Calculated properties

InAlTe3 (space group R3m) by r2SCAN+rVV10 -> density of states within about 0.4 eV of the Fermi level 0.291 states/eV per atom
LuNi4Cd (space group F-43m) by DFT (PBEsol) -> density of states within about 0.4 eV of the Fermi level 0.861 states/eV per atom
HfPd6Al (space group P4/mmm), Sc-on-Hf substitution, 1/4 substitution by r2SCAN meta-GGA -> density of states within about 0.4 eV of the Fermi level 0.489 states/eV per atom
Pt2Zn3Ge2 (space group P6_3/mmc), In-on-Zn substitution (9-fold site), 1/18 substitution by r2SCAN+SOC -> density of states within about 0.4 eV of the Fermi level 0.269 states/eV per atom
Zr8C4O (space group P-4m2), neutral O interstitial, 26-atom cell by HSE06 hybrid DFT -> density of states within about 0.4 eV of the Fermi level 0.394 states/eV per atom
NpCuPO (space group P4/nmm), Y-on-Np substitution, 1/8 substitution by DFT-LDA -> density of states within about 0.4 eV of the Fermi level 1.171 states/eV per atom, spin polarisation near the Fermi level 91.97 %, net spin moment of the cell 20.54 μB, largest spin moment on one atom 2.600 μB
L12 Ni3In by PBEsol+SOC -> density of states within about 0.4 eV of the Fermi level 1.178 states/eV per atom, largest spin moment on one atom 0.228 μB, largest orbital moment on one atom, in size 0.018 μB
Cu3SbSe4 (space group I-42m), Ga substituting for Sb, 1 in 4 by DFT (PBEsol) -> density of states within about 0.4 eV of the Fermi level 0.415 states/eV per atom
Sc4TiAs5 (space group I4/m), neutral As vacancy (next to 5 Sc and 1 Ti), 40-atom host supercell by r2SCAN meta-GGA -> density of states within about 0.4 eV of the Fermi level 0.374 states/eV per atom
FeCu2Al4 (space group I4/mmm) by r2SCAN+rVV10 -> density of states within about 0.4 eV of the Fermi level 0.468 states/eV per atom
Sr3Pt (space group P6_322) by DFT-LDA (remark: doubtful: the average over energy may be far from the value at the Fermi level itself, and can even change the other way) -> density of states within about 0.4 eV of the Fermi level 0.611 states/eV per atom
V3Cr3W2 (space group R-3m) by AM05 -> density of states within about 0.4 eV of the Fermi level 0.797 states/eV per atom
La4GaSn3 (space group Pmm2), Zn-on-Sn substitution (site 2 of 3), 1/12 substitution by WC -> density of states within about 0.4 eV of the Fermi level 0.936 states/eV per atom
MgZnGa6 (space group P4/mmm) by vdW-DF3-opt2 -> density of states within about 0.4 eV of the Fermi level 0.374 states/eV per atom
AuAg2 (space group Immm), Cd substituting for Au, 1 in 9 by HSE06 hybrid DFT -> density of states within about 0.4 eV of the Fermi level 0.269 states/eV per atom
ZrPtGe (space group Pnma) by r2SCAN+SOC -> density of states within about 0.4 eV of the Fermi level 0.251 states/eV per atom
TaNi9Sb2 (space group P4/mmm), Ti-on-Ta substitution, 1/4 substitution by SOGGA -> density of states within about 0.4 eV of the Fermi level 0.636 states/eV per atom
La2PdAu3Ge4 (space group P-4m2) by r2SCAN+SOC -> density of states within about 0.4 eV of the Fermi level 0.412 states/eV per atom
CaMgY2Au4 (space group R-3m), Zr-on-Ca substitution, 1/4 substitution by N12 -> density of states within about 0.4 eV of the Fermi level 0.592 states/eV per atom
Sc2TiN3 (space group I4/mmm), P substituting for N (next to 5 Sc and 1 Ti), 1 in 15 by r2SCAN meta-GGA -> density of states within about 0.4 eV of the Fermi level 0.238 states/eV per atom
ScRhPtSn (space group I-4m2), Ag-on-Rh substitution, 1/8 substitution by r2SCAN+rVV10 -> density of states within about 0.4 eV of the Fermi level 0.466 states/eV per atom
ordered ScSe0.2S0.8 (space group R-3m), Te-on-Se substitution, 1/4 substitution by DFT-LDA -> density of states within about 0.4 eV of the Fermi level 0.558 states/eV per atom
Heusler LiIrGa2 by DFT (PBEsol) -> density of states within about 0.4 eV of the Fermi level 0.407 states/eV per atom
Ta4Ir (space group I4/m), Co-on-Ir substitution, 1/5 substitution by DFT (PBEsol) -> density of states within about 0.4 eV of the Fermi level 0.710 states/eV per atom